DFT results

vdW-DF-cx gives Bi2Ge2Te5 (P3m1) a calculated density of 7.27 g/cm3. Measurements on Bi2Ge2Te5 (trigonal, P-3m1) find a density of 7.244 g/cm³ (from X-ray cell).
PBE predicts that Ga2AlS3Cl3 (Pmn21) has a calculated density of 2.41 g/cm3, a formation energy with respect to competing phases of 21 meV atom⁻¹ and a cohesive energy (E_coh) of 3.51 eV per atom.
r2SCAN predicts that La2Ag2Zn (P4/mbm) has a calculated density of 7.08 g/cm3, a formation energy with respect to competing phases of 95 meV atom⁻¹, a cohesive energy (E_coh) of 3.23 eV per atom and a DOS at the Fermi level of 1.00 per eV per atom.
r2SCAN+U gives CaLaVTcO6 (Pc) a calculated density of 5.91 g/cm3.